## LiNbO3-type TaLiO₃
rSCAN results
remark: doubtful: it includes the strain energy of another functional's geometry
formation energy: -2.99 eV/atom
observed: formation enthalpy = -1419.2 kJ/mol (hexagonal, 298 K)

## Nb₂SeS₃Br₄ (Cm, No. 8)
MACE-MPA-0+D3(BJ) (machine-learned potential) results
formation energy: -1.04 eV/atom

## FeSi-type RuSi
DFT (PBE) results
remark: doubtful: it includes the strain energy of another functional's geometry
formation energy: -0.60 eV/atom
observed: RuSi (phase not stated): formation enthalpy = -84.098 kJ/mol

## ordered In₀.₅Ga₀.₅N (Pmn2₁, No. 31)
PBE+D3(BJ) results
remark: doubtful: it includes the strain energy of another functional's geometry
formation energy: -0.25 eV/atom

## ordered Al₀.₅Ga₀.₅N (P-4m2, No. 115)
r2SCAN+D3(BJ) results
formation energy: -1.17 eV/atom

## AlTi₂N MAX phase
PET-OMat-S (machine-learned potential) results
formation energy: -1.20 eV/atom

## ordered Mg₀.₅Hg₀.₅S₀.₂₅Te₀.₇₅ (Pmm2, No. 25)
DFT (PBEsol) results
formation energy: -0.53 eV/atom

## NbMo2 (Fmmm)
SevenNet-0 (machine-learned potential) results
formation energy: -0.14 eV/atom

## ordered Mo₀.₅W₀.₅O₃ (P4mm, No. 99)
DFT (PBEsol) results
formation energy: -2.08 eV/atom

## AlGaNAs (P3m1, No. 156)
DFT-LDA results
remark: doubtful: it includes the strain energy of another functional's geometry
formation energy: -0.34 eV/atom

## ordered AlP₀.₂₅As₀.₅Sb₀.₂₅ (P3m1, No. 156)
PET-MAD-S 1.6 (machine-learned potential) results
formation energy: -0.50 eV/atom

## hexagonal Ni₂P
DFT (PBEsol) results
formation energy: -0.55 eV/atom
observed: formation enthalpy = -44 kcal/mol (298 K)

## WO₂ (P2₁/c, No. 14)
r2SCAN meta-GGA results
formation energy: -1.79 eV/atom
observed: formation enthalpy = -587 kJ/mol, or -2.03 eV/atom

## PtPdSi (P-62m)
MS2 results
remark: doubtful: it includes the strain energy of another functional's geometry
formation energy: -0.67 eV/atom

## epsilon-TaN (P-62m, No. 189)
PW91 results
remark: doubtful: it includes the strain energy of another functional's geometry
formation energy: -1.42 eV/atom
observed: TaN (hexagonal): formation enthalpy = -251 kJ/mol (298 K)

## ordered BeCd₀.₅Zn₀.₅Te₀.₅Se₁.₅ (Cm, No. 8)
revPBE+D3 results
formation energy: -0.52 eV/atom

## ordered Ga₀.₅Al₀.₅ (Pm, No. 6)
PET-OMat-S (machine-learned potential) results
formation energy: 0.04 eV/atom

## OsSe₂ (Pnnm, No. 58)
r2SCAN meta-GGA results
remark: doubtful: it includes the strain energy of another functional's geometry
formation energy: -0.28 eV/atom
observed: OsSe2 (Pa-3): formation enthalpy = -120.1 kJ/mol (298.15 K)

## Cd4Hg4Te7Se (P3m1)
DFT (PBE) results
remark: doubtful: it includes the strain energy of another functional's geometry
formation energy: -0.29 eV/atom

## TiGeO₄ (Immm, No. 71)
r2SCAN+rVV10 results
remark: doubtful: it includes the strain energy of another functional's geometry
formation energy: -2.51 eV/atom

## MoTaN₂ (P-3m1, No. 164)
PET-OMat-S (machine-learned potential) results
formation energy: -0.72 eV/atom

## HfSSe (P3m1, No. 156)
PBE+rVV10L results
remark: doubtful: it includes the strain energy of another functional's geometry
formation energy: -1.48 eV/atom

## ordered In₀.₅Al₀.₅As₀.₅P₀.₅ (Cm, No. 8)
r2SCAN meta-GGA results
formation energy: -0.51 eV/atom

## ordered In₀.₄Ga₀.₆As (Cm, No. 8)
r2SCAN meta-GGA results
formation energy: -0.41 eV/atom